First-principles data

formula  system  method  remark  result
O diffusion along the coincidence interface of Mo(110) with Si-terminated 3C-SiC(111)  matched at 6:5 surface cells, rotated by 19.5°, SiC strained by 2.3% and 0.2%  GGA-PBEsol  the same calculation in r2SCAN missed its lab check; an idealized interface  segregation energy relative to the most stable site in bulk Mo (negative = favourable) -2.04 eV
Ru in the core of the Σ5 (001) CSL twist boundary in bcc Mo  segregant areal density 1.01 nm^-2  RPBE  the same calculation in r2SCAN missed its lab check  impurity segregation energy at its preferred segregation site, relative to its preferred site in bulk molybdenum (negative if bound) -1.06 eV
Si diffusion along the coincidence interface of Mo(110) with Ta-terminated WC-type TaN(0001)  matched at 15:14 surface cells, rotated by 0.4°, TaN strained by 1.4% and -0.7%  GGA-PBEsol  the same calculation in r2SCAN missed its lab check; an idealized interface  segregation energy relative to the most stable site in bulk Mo (negative = favourable) -0.35 eV